Simulation summary

With rev-vdW-DF2, we obtain for the (111) surface of ZrSi2 (Cmcm) (outer planes as cut: Zr/Si/Si2/Si at depths of 0.0/0.1/0.9/1.7 Å, axes: 3.7 × 14.8 × 3.7 Å) (remark: not checked against measurements) a vacuum work function of 4.2 eV. Experiment gives ZrSi2 (Cmcm) a work function of 3.95 eV.